{"formula": "beta-Ga2O3", "case": "Zn_{Ga}–Ca_{Ga} complex, charge -1, spin 1/2, on the Ga site with 4 O at a mean 1.84 Å and the Ga site with 6 O at a mean 2.00 Å, about C1 symmetry, nucleus: Ga with 4 O at 1.83 to 1.87 Å, 3.43 Å from the atom with the most spin", "xc": "r2SCAN on HSE06 geometries", "remark": "the isotropic part lacks core polarization; in a test radical the isotropic part was over 25% off the all-electron value", "gallium-69 contact hyperfine constant [MHz]": -20.1, "⁶⁹Ga anisotropic hyperfine parameter b (A∥ = a + 2b) [MHz]": 0.47}
{"formula": "InGaZnO4 in a low-density amorphous state at 4.75 g/cm³", "case": "O atom (neighbours Ga at 1.83 Å (which has 4 O), Ga at 1.87 Å (4 O), Zn at 2.06 Å (4 O)), defect-free, quenched sample 5, 1 eV broadening, energy scale calibrated to ZnO's measured peak", "xc": "r2SCAN with a full core hole", "remark": "not checked against measurements; a learned potential made the glass", "σ_peak (O K-edge absorption, 1st of 3 peaks) [Mb]": 1.29, "maximum cross-section σ_max of O K-edge absorption peak 2 of 3 [Mb]": 0.85, "maximum cross-section of the 3rd of 3 peaks in the O K-edge absorption spectrum [Mb]": 0.62}
{"formula": "amorphous Al2O3/amorphous InGaZnO4 heterostructure", "case": "Al atom (bonded to 4 O at 1.76 to 1.83 Å; 2.7 Å from the defect's centre; 1.7 Å into the amorphous Al2O3 from the interface) at an O vacancy with added N (charge +4; spin moment 1 μB; 0.4 Å into the amorphous Al2O3 from the interface) in a stack", "xc": "PBEsol ΔSCF on HSE06 geometries", "remark": "atoms' shifts narrowly missed their lab check; one small model of the interface; includes a wider rearrangement of the stack; an unsure alignment; atoms move off their sites; the passivant doesn't stay bonded at the defect; the frozen core made Al's shifts 12% off in test molecules", "initial-state component of the Al 2p binding-energy shift, referenced to the average peak position inside the pristine a-Al2O3 [eV]": 1.78, "final-state relaxation component of the aluminum 2p photoemission shift from the average line inside the amorphous Al2O3 before the defect is introduced [eV]": -0.11}
{"formula": "P at the Σ11 (113)[1-10] symmetric tilt grain boundary in fcc Ag", "case": "substituting on the most compressed Ag site, one solute atom per 0.70 nm²", "xc": "r2SCAN", "remark": "this method missed its lab check", "dopant or impurity segregation energy, bulk Ag substitutional site as zero (negative if trapped) [eV]": 0.09}
{"formula": "gaseous As(NHMe)3", "case": "name: tris(methylamino)arsine", "xc": "CCSD(T)//ωB97X-D3(BJ)", "remark": "not checked against measurements", "vertical ionization energy [eV]": 8.26, "adiabatic IP [eV]": 7.67}
{"formula": "amorphous 5:1:6 indium-gallium-zinc oxide", "case": "In atom (bonded to 6 O; 3.63 Å from the defect) at an O vacancy holding two H (charge 0; as two H on metals; the missing O was bonded to 1 In and 2 Zn; nearest metals Zn at 1.9 Å, In at 2.1 Å, Zn at 2.1 Å, Zn at 2.8 Å and Zn at 3.0 Å)", "xc": "LAK on r2SCAN geometries", "remark": "such values missed their lab check, which had only other elements; a learned potential made the glass; includes a lasting rearrangement of the glass", "C_Q (e²qQ/h) of ¹¹⁵In [MHz]": -101}
{"formula": "Ga vacancy near the Al2O3/Ga-terminated GaAs(001) interface", "case": "6.1 Å into the GaAs from interface 1, the upper cation-terminated (001) face of GaAs against Al2O3, at a site bonded to 4 As", "xc": "TASK", "remark": "one site in one model; one charge is only metastable; the defect moves or rebonds away from this site; not converged with the cell's size; a broken-symmetry spin state; the same calculation in HSE06 missed its lab check", "0/-1 trap level above the GaAs valence band edge [eV]": -0.16}
{"formula": "single Ti impurity in carbon-doped silicon oxide (SiCOH) with 25% CH2 bridging", "case": "charge +2, Fermi level at mid-gap, mean over cells' lowest sites", "xc": "DD-PBE0 on r2SCAN geometries", "remark": "not checked against measurements; the glass is a bond-switching model", "solution energy relative to a free titanium atom [eV]": -2.67}
{"formula": "Al3Nb", "sg": "I4/mmm", "case": "S bound to the Nb vacancy, S next to 8 Al, including the vacancy's formation, S taken from S2 gas, removed Nb referred to the pure element", "xc": "r2SCAN+rVV10 on rescaled r2SCAN geometries", "remark": "not checked against measurements", "solution energy without ZPE correction [eV]": 1.69, "ZPE-corrected solution energy (ZPE from r2SCAN) [eV]": 1.71}
{"formula": "interstitial O atom beneath the Ru(0001) surface", "case": "the most weakly bound atom of an adsorbed layer of 10.5 O atoms/nm² (6 per cell), with the others left on the surface, most stable site 2.15 to 4.3 Å deep", "xc": "rev-vdW-DF2", "remark": "this method missed its lab check on pure metals", "ΔE relative to on-surface O [eV]": 3.30}
{"formula": "CuAl2", "sg": "I4/mcm", "case": "randomly placed Ar atoms on Al sites, 6.2 per 100 lattice sites, or 9% of the Al sites, atoms at rest, averaged over directions", "xc": "r2SCAN + Kubo-Greenwood on PBEsol geometries", "remark": "the lattice partly rebuilt itself on relaxing; a cell changed shape, which a film might not allow; not fully relaxed", "ρ0 [μΩ-cm]": 65.2, "residual electrical resistivity normalized by defect concentration [μΩ cm per % of sites]": 11}
{"formula": "single manganese atom on the (0001) face of hafnium", "xc": "PBEsol", "remark": "the same calculation in r2SCAN+rVV10 missed its lab check on barriers; the adatom is metastable, as it's lower once it enters or rearranges the surface", "lowest hopping diffusion barrier [eV]": 0.050}
{"formula": "Si0.5Ge0.5(100)-(2×1), with one H on each dimer atom", "case": "etch step (*Ge)SiF3 + HF(g) + H2O(g) → *GeH + H2O(g) + SiF4(g) (HF breaking the last Si-Ge back bond, with H2O as the proton's relay; once the site has reacted with 2 HF), at a site where one Si atom starts bonded to F at 1.58, F at 1.59, F at 1.59, Ge at 2.37 Å, 1.22 nm² cell", "xc": "r2SCAN+rVV10", "remark": "one random arrangement of the alloy", "length of the Ge–H bond formed in the reaction, in the product geometry [Å]": 1.53}
{"formula": "HF-mediated In–O bond scission in the In2O3 model cluster In(OH)2(H2O)-OIn(OH)2(H2O) in water", "case": "3 further explicit waters, etchant at 1 mol/L, a path on which the metal first binds the new group", "xc": "ωB97M-V/SMD//B3LYP-D4", "remark": "this method missed its lab check; includes the metal's uptake of water; the metal may hold too few waters; forms with a further bridge, which can be much lower, were left out", "electronic energy of the first saddle point (In–F bond formation) measured from the separated reactants [kJ mol⁻¹]": -117.1, "electronic energy change from the isolated reactants to transition state 2 (In-O bond dissociation) [kJ mol⁻¹]": -116.3}
{"formula": "isolated slab with 6 metal-atom layers built from bulk P42/nmc HfO2 in the (110) orientation", "case": "indexed on a 3.6 × 3.6 × 5.2 Å cell, with 2 NH3 taken up on each face per 26 Å² cell", "xc": "r2SCAN+rVV10", "remark": "not checked against measurements; it may have no barrier to the lower form; only metastable", "avg. bond length (cation layer no. 1 from the surface, top/bottom avg.) [Å]": 2.162, "avg. bond length (cation layer no. 2 from the surface, top/bottom avg.) [Å]": 2.135, "avg. bond length (cation layer no. 3 from the surface, top/bottom avg.) [Å]": 2.146}
{"formula": "amorphous 1:2:1 indium-gallium-zinc oxide", "case": "O atom (bonded to 1 Ga and 2 Zn; 2.92 Å from the defect) at interstitial H (charge +1; as a hydroxyl; nearest metals Ga at 2.4 Å, Ga at 2.8 Å, Ga at 2.8 Å, Zn at 2.8 Å and Ga at 2.9 Å)", "xc": "r2SCAN", "remark": "such values missed their lab check; a learned potential made the glass; includes a lasting rearrangement of the glass", "nuclear quadrupole coupling constant C_Q of ¹⁷O [MHz]": 5.03, "EFG asymmetry parameter η": 0.64}